DFT results

DFT (r2SCAN) run on Au6Al2Sn intermetallic in C2/m, #12 finished: unscreened Drude plasma energy = 6.51 eV, minimum unscreened plasma energy over polarizations = 5.12 eV, LSPR quality factor −ε′/ε″ (λ = 633 nm) = 1.1, solar absorptivity of the opaque material = 24 %, visible light transmission (VLT) through a 10 nm film = 24 %, width of the photon-energy range with hyperbolic dispersion = 0.00 eV
DFT (r2SCAN) run on Y12Fe6Bi in Im-3 finished: number of electrons outside the atoms per formula unit = 0.76
r2SCAN+rVV10 shifted to the HSE06 gap run on LiTl(IO3)4 in P-1 finished: n(0) = 2.06, electronic dielectric constant = 4.23, refractive index n (λ = 589 nm) = 2.12, Δn(λ → ∞) = 0.186, optical anisotropy Δn (589 nm) = 0.207, Abbe number = 21
DFT (r2SCAN) run on InNbO4 in Cmcm finished: energy separation between the two highest valence bands = 0.25 eV
DFT (r2SCAN) run on Zr2NbBi intermetallic in P4/mmm, #123 finished: ε2 at 3 eV excluding the intraband (Drude) term = 18, ε2 at 5 eV excluding the intraband (Drude) term = 11
DFT (r2SCAN) run on Ru2La3B2N3 in I4/mmm, #139 finished: density of electronic states at εF = 0.34 per eV per atom
DFT (r2SCAN) run on Dy4Ir7Ge6 (dysprosium iridium germanide) in Im-3m, #229 finished: average volume per atom = 17.1 Å3/atom
DFT (r2SCAN) run on Sr4PtCu3 in Pmm2 finished: average volume per atom = 27.7 Å3/atom
DFT (r2SCAN) run on NbMnCo intermetallic in Imma, #74 finished: heat of formation = -0.08 eV/atom
DFT (r2SCAN) run on ZrCoZn11 intermetallic in C2/m, #12 finished: Zr-4d N(EF) per eV per Zr atom = 0.98, Co-3d N(EF) per eV per Co atom = 1.24, Zn-3d N(EF) per eV per Zn atom = 0.008
DFT (r2SCAN) run on Y6Pd2N (yttrium palladium nitride) in P2_1/c, #14 finished: calculated band gap = 0.00 eV
DFT (r2SCAN) run on Sc3Co2NiSn3 intermetallic in P-62m, #189 finished: average volume per atom = 17.5 Å3/atom